Task: estimate the r2SCAN result for Cu substituting for Ag in AgMnTiS4 (space group Imma) (1 in 4).
Answer: mean density of states in a window of roughly ±0.4 eV centred on E<sub>F</sub> 0.340 states/eV per atom, net μ<sub>spin</sub> per cell 0.005 Bohr magnetons and maximum atom-resolved spin moment 3.598 Bohr magnetons

Q: What does r2SCAN give for cubic Pu-Co compound PuCo<sub>2</sub> (space group Fd-3m, cubic)?
A: The mean density of states in a window of roughly ±0.4 eV centred on E<sub>F</sub> is 2.144 states/eV per atom, the spin polarization near E<sub>F</sub> is 35.66 % and the maximum atom-resolved spin moment is 4.460 Bohr magnetons.

Q: What does HSE12 give for Li on the Ag site in orthorhombic Ba-Ag compound BaAg<sub>2</sub> (space group Cmmm, orthorhombic) (1-in-16 replacement) (remark: doubtful)?
A: The mean density of states in a window of roughly ±0.4 eV centred on E<sub>F</sub> is 0.336 states/eV per atom.

Task: estimate the PBEsol result for monoclinic Mg-Y-Cu compound Mg<sub>11</sub>YCu (space group C2/m, monoclinic) (remark: doubtful).
Answer: mean density of states in a window of roughly ±0.4 eV centred on E<sub>F</sub> 0.494 states/eV per atom

Q: What does optB88-vdW give for Mo on the Nb site in monoclinic platinum niobium telluride PtNb<sub>2</sub>Te<sub>6</sub> (space group C2/m, monoclinic) (1-in-10 replacement)?
A: The mean density of states in a window of roughly ±0.4 eV centred on E<sub>F</sub> is 0.293 states/eV per atom.

Q: What does LDA give for a neutral As self-interstitial in hexagonal strontium rhodium arsenide SrRhAs (space group P6<sub>3</sub>/mmc, hexagonal) (24-atom supercell)?
A: The mean density of states in a window of roughly ±0.4 eV centred on E<sub>F</sub> is 0.622 states/eV per atom.

Task: estimate the r2SCAN result for a neutral Ge-on-Pt antisite defect (5-fold site) in tetragonal barium platinum copper germanide Ba<sub>2</sub>Pt<sub>3</sub>CuGe<sub>4</sub> (space group P-4m2, tetragonal) (30-atom supercell).
Answer: mean density of states in a window of roughly ±0.4 eV centred on E<sub>F</sub> 0.457 states/eV per atom

Task: estimate the r2SCAN result for In substituting for Nb (6-fold site) in Nb3B2 (space group P4/mbm) (1 in 18).
Answer: mean density of states in a window of roughly ±0.4 eV centred on E<sub>F</sub> 0.338 states/eV per atom

Q: What does r2SCAN+SOC give for trigonal Hf<sub>3</sub>MoC<sub>2</sub>Si<sub>2</sub> (space group P3m1, trigonal)?
A: The mean density of states in a window of roughly ±0.4 eV centred on E<sub>F</sub> is 0.287 states/eV per atom.

Q: What does HSE06 give for As on the P site in tetragonal calcium iridium nickel phosphide CaIrNiP<sub>2</sub> (space group I-4m2, tetragonal) (1-in-10 replacement)?
A: The mean density of states in a window of roughly ±0.4 eV centred on E<sub>F</sub> is 0.331 states/eV per atom.

Q: What does mBEEF give for a neutral H interstitial in trigonal hafnium platinum selenide HfPt<sub>4</sub>Se<sub>10</sub> (space group P-3m1, trigonal) (45-atom supercell)?
A: The mean density of states in a window of roughly ±0.4 eV centred on E<sub>F</sub> is 0.155 states/eV per atom.

Q: What does BLYP give for Ba3Mg6CuAg2In3 (space group Fmm2)?
A: The mean density of states in a window of roughly ±0.4 eV centred on E<sub>F</sub> is 0.661 states/eV per atom.

Q: What does PBEsol give for tetragonal Ir-Pt compound Ir<sub>2</sub>Pt (space group I4/mmm, tetragonal)?
A: The mean density of states in a window of roughly ±0.4 eV centred on E<sub>F</sub> is 1.192 states/eV per atom.

Q: What does PBEsol give for a neutral Al-site vacancy (next to 8 Al and 4 V) in tetragonal V-Mn-Al compound VMn<sub>2</sub>Al<sub>5</sub> (space group I4/mmm, tetragonal) (32-atom supercell)?
A: The mean density of states in a window of roughly ±0.4 eV centred on E<sub>F</sub> is 0.521 states/eV per atom, the spin polarization near E<sub>F</sub> is -30.55 %, the net μ<sub>spin</sub> per cell is 18.3 Bohr magnetons and the maximum atom-resolved spin moment is 2.269 Bohr magnetons.

Q: What does r2SCAN+rVV10 give for a neutral Nb-on-Ga antisite defect in cubic Nb-Pd-Ga compound Nb<sub>6</sub>PdGa (space group Pm-3, cubic) (32-atom supercell)?
A: The mean density of states in a window of roughly ±0.4 eV centred on E<sub>F</sub> is 1.077 states/eV per atom.

Task: estimate the SOGGA result for Nb substituting for Sc in ScZrSnC (space group P-3m1) (1 in 8) (remark: doubtful: the average over energy may be far from the value at the Fermi level itself, and can even change the other way).
Answer: mean density of states in a window of roughly ±0.4 eV centred on E<sub>F</sub> 0.409 states/eV per atom